{"formula": "Zn₁₅Cu₄Mn", "sg": "No. 123", "xc": "r2SCAN", "resistivity times mean free path along worst axis [×10⁻¹⁶ Ω m²]": 13.5, "spin polarisation of current [%]": 35}
{"formula": "C₁₆H₁₄CdN₂O₆", "sg": "No. 15", "xc": "r²SCAN+rVV10", "energy above hull [meV/atom]": 163, "cohesive energy [eV/atom]": 5.10, "density [g/cm³]": 2.00}
{"formula": "ZnCo₂Mo", "sg": "No. 225", "xc": "r2SCAN", "net magnetic moment [μB/atom]": 0.51}
{"formula": "Zr2AuZn", "sg": "P4/mmm", "xc": "r2SCAN", "mean Bader basin volume (Zr) [Å³]": 16.0, "mean Bader basin volume (Au) [Å³]": 24.1, "mean Bader basin volume (Zn) [Å³]": 19.9}
{"formula": "BaYNiS3", "sg": "Cmcm", "xc": "r2SCAN", "states at the Fermi level per eV per atom of its element (Ba 5d)": 0.028, "states at the Fermi level per eV per atom of its element (Y 4d)": 0.082, "states at the Fermi level per eV per atom of its element (Ni 3d)": 0.93, "states at the Fermi level per eV per atom of its element (S 3p)": 0.067}
{"formula": "Ni₆Sc₅Y", "sg": "No. 65", "xc": "r2SCAN", "electrons per atom (filled shells, Y 4d)": 2.5, "band centre from the Fermi level (filled shells, Y 4d) [eV]": -2.40, "electrons per atom (filled shells, Sc 3d)": 1.9, "band centre from the Fermi level (filled shells, Sc 3d) [eV]": -2.16, "electrons per atom (filled shells, Ni 3d)": 8.9, "band centre from the Fermi level (filled shells, Ni 3d) [eV]": -2.05}
{"formula": "Ti₈MgO₁₆", "sg": "No. 1", "xc": "r²SCAN+U", "elastic constant (C45) [GPa]": -24.8, "elastic constant (C46) [GPa]": -5.6, "elastic constant (C56) [GPa]": -4.0}
{"formula": "Tc₂CdSrO₈", "sg": "No. 82", "xc": "r2SCAN", "mean Bader charge (Sr) [e]": 1.68, "mean Bader charge (Cd) [e]": 1.43, "mean Bader charge (Tc) [e]": 2.43, "mean Bader charge (O) [e]": -1.00}
{"formula": "AlIrZr₂", "sg": "No. 11", "xc": "r2SCAN", "states at the Fermi level [per eV per atom]": 0.74}
{"formula": "GaPd₅Sb", "sg": "No. 123", "xc": "HSE06", "computed band gap [eV]": 0.00}
{"formula": "IrHfAcO₆", "sg": "No. 149", "xc": "r2SCAN", "distance to the next valence band of its spin [eV]": 0.30}
{"formula": "Ti₃RhTe₆", "sg": "No. 148", "xc": "r2SCAN", "shear modulus [GPa]": 38.9, "Young's modulus [GPa]": 95.4, "Poisson ratio": 0.23, "density [g/cm³]": 6.87, "hydrostatic bulk modulus [GPa]": 57.8, "universal anisotropy index": 0.25}